Crystal  Space group  Method  Shear modulus [GPa]  Elastic modulus (E) [GPa]
Ca₂GeO₄  Pbam, No. 55  r²SCAN+rVV10  82  207
pyrophanite (TiMnO₃)  -  r²SCAN+U+rVV10  70  187